DFT results

compound	symmetry	method	shear modulus (VRH average) [GPa]	Hill-averaged Young's modulus [GPa]	largest normal-mode wavenumber at the simulation cell's Brillouin-zone center [cm⁻¹]	Poisson's ratio (Voigt–Reuss–Hill average)	v_L (polycrystal) [km/s]	polycrystalline transverse sound velocity [km/s]
GeWO5	Amm2	PET-OMat-S (machine-learned potential)	78.39	203.1	914.1	0.295	6.636	3.575